Computed values

first transition state in the aqueous cleavage of the Ga-O bond of Ga(OH)2(H2O)-OSi(OH)3 (a cluster model of a silicate of Ga) by HF with H3O⁺, 3 further explicit waters, etchant at 1 mol/L, its parts already together, a path on which the metal first binds the new group; at this point: Ga-F forms and H transfer
functional: ωB97M-V/SMD//B3LYP-D4
Wiberg bond index of the Ga–O bond to the leaving group: 0.65
net atomic charge of the gallium centre from intrinsic atomic orbitals: 1.41 e
intrinsic atomic orbital (IAO) charge of the departing oxygen: -1.01 e
Ga-F WBO (bond being formed): 0.07

third intermediate in the aqueous cleavage of the Ga-O bond of Ga(OH)2(H2O)-OGa(OH)2(H2O) (a cluster model of Ga2O3) by HO2⁻ (keeping its O-O bond), 3 further explicit waters, etchant at 1 mol/L, a path on which the metal first binds the new group; at this point: with the bond whole and a new group other than water on the metal
functional: ωB97M-V/SMD//B3LYP-D4
Wiberg bond index of the Ga–O bond to the leaving group: 0.50
net atomic charge of the gallium centre from intrinsic atomic orbitals: 1.36 e
intrinsic atomic orbital (IAO) charge of the departing oxygen: -0.84 e

the first transition state in the aqueous cleavage of the Ga-O bond of Ga(OH)2(H2O)-OGa(OH)2(H2O) (a cluster model of Ga2O3) by NH3, 3 further explicit waters, etchant at 1 mol/L, a path on which the metal first binds the new group; at this point: Ga-N forms
functional: ωB97M-V/SMD//B3LYP-D4
Wiberg bond index of the Ga–O bond to the leaving group: 0.49
net atomic charge of the gallium centre from intrinsic atomic orbitals: 1.36 e
intrinsic atomic orbital (IAO) charge of the departing oxygen: -0.82 e
Ga-N WBO (bond being formed): 0.12

transition state in the aqueous cleavage of the Ga-O bond of GaF2(H2O)-OGa(OH)2(H2O) (a cluster model of Ga2O3) by OH⁻, 3 further explicit waters, etchant at 1 mol/L, hydrolysis; at this point: Ga-O breaks
functional: ωB97M-V/SMD//B3LYP-D4
Wiberg bond index of the Ga–O bond to the leaving group: 0.11
net atomic charge of the gallium centre from intrinsic atomic orbitals: 1.40 e
intrinsic atomic orbital (IAO) charge of the departing oxygen: -0.84 e